When AlTh2 (space group I4/mcm, No. 140) is calculated with r2SCAN+rVV10, the shear modulus μ is 29 GPa and the Young modulus is 76 GPa.
When CdCu2S2SiTe2 (space group Fmm2, No. 42) is calculated with r2SCAN+rVV10, the magnetization M is 0.00 μB/atom.
When an Al2CaCu3(11-21) slab (space group P6/mmm, No. 191) is calculated with r2SCAN meta-GGA, the vacuum work function is 3.82 eV.
When GeIn2S (space group I-42d, No. 122) is calculated with DD-r2SCANH with spin-orbit coupling, the calculated electronic band gap is 0.73 eV.
When Al2NiS4 (space group P-3m1, No. 164) is calculated with r2SCAN+rVV10, the bulk modulus B is 45 GPa.
When the (0001) surface of α-Al2O3 (space group R-3c) (atoms: as cut) is calculated with r2SCAN+rVV10, the semilocal ionization energy is 4.04 eV and the electron affinity at the semilocal level is -3.11 eV. Measurements on Al2O3 (phase not stated) find an electron affinity of 1.92 eV.
We ran r2SCAN meta-GGA on F40InMg8Sb7 (space group P1, No. 1) and found that its magnetization M is 0.00 μB/atom.
We ran a hydrogen-like model (on r2SCAN+rVV10's band mass) on Si on Sb's site in Cd2Sn2SbAs3 (space group C2) (remark: a hydrogen-like estimate) and found that its acceptor ionization energy ΔEA from the valence band edge is 0.10 eV and its deepest defect energy level (above the VBM or below the CBM, whichever is closer) is 0.09 eV.
When the neutral point defect V_O in nickel germanate (Ni2GeO4) (space group Fd-3m, No. 227) is calculated with r2SCAN+U, the vacancy-induced change in total magnetic moment is 0.00 μ_B.
When HLi2Pd2 (space group P4/mmm, No. 123) (compare: elements) is calculated with RPBE, the DFT-RPBE band gap energy Eg is 0.00 eV.
We ran r2SCAN meta-GGA on Ga3S3Se (space group I-43m, No. 217) and found that its magnetization M is 0.00 μB/atom.
When a Ba16Cu31O32Tl(1 0 -1) slab (space group C2/m, No. 12) is calculated with r2SCAN meta-GGA, the surface energy σ is 0.67 J/m^2.